Calculated properties

Task: estimate the transition-state theory with Eckart tunneling on ωB97M-V//ωB97X-D3(BJ) result for the gas-phase ligand exchange SiH2Cl2 + AlI3 → SiHCl2I + AlHI2 (remark: not checked against measurements).
Answer: log10 of the per-collision reaction probability at 100 °C in the high-pressure limit -16.6, log10 of the per-collision reaction probability at 200 °C in the high-pressure limit -14.4, log10 of the per-collision reaction probability at 300 °C in the high-pressure limit -12.9 and log10 of the per-collision reaction probability at 400 °C in the high-pressure limit -11.9